{"formula": "wurtzite AlN", "sg": "P63mc", "case": "Hf on Al's site next to Mg on Al's site, in its lowest form at each charge", "xc": "HSEsol", "remark": "its two charges lie on unlike sites or axes; not checked against measurements", "(+1/0) donor level above the valence band [eV]": 0.20, "rate of change with pressure of ET − EV for the (+1/0) level [meV/GPa]": -6, "pressure coefficient of EC − ε(+1/0) [meV/GPa]": 48}